We ran hybrid DFT (HSE06) on the Co_{i}-Ge_{Si} associate in Si (charge +1, spin 1, about C2v symmetry, nucleus: Ge with 4 Si at 2.39 to 2.43 Å and 1 Co at 2.77 Å, part of the defect, 2.77 Å from the atom with the most spin) and found that its local spin population from Voronoi analysis is -0.009 electrons, its site-projected net spin of s character (PAW sphere) is 0.002 electrons, its p-projected spin magnetization within the atom's PAW sphere is -0.008 electrons and its N_d↑ − N_d↓ in the atom's PAW sphere is 0.002 electrons.